Computed values

DFT-HSE06 predicts that Hf(Al)–Hf(Al) in α-aluminum(III) oxide (R-3c) (charge 0, spin 1, about Ci symmetry, nucleus: Al with 6 O at 1.83 to 1.99 Å, 2.9 Å from the atom with the most spin, mean of 2 alike) (remark: the ground state is unsure; the isotropic part lacks core polarization) has a ²⁷Al isotropic hyperfine coupling constant of 4.33 MHz and a ²⁷Al dipolar hyperfine coupling b (A∥ = a_iso + 2b) of 0.37 MHz.

PBEsol on HSE06 geometries gives Ti(Al)–S(N) in aluminium nitride (charge +1, spin 1/2, about Cs symmetry, nucleus: Al with 4 N at 1.85 to 1.94 Å, 2.72 Å from the atom with the most spin) (remark: the isotropic part lacks core polarization) a ²⁷Al isotropic hyperfine coupling constant of -2.07 MHz and a ²⁷Al dipolar hyperfine coupling b (A∥ = a_iso + 2b) of 0.70 MHz.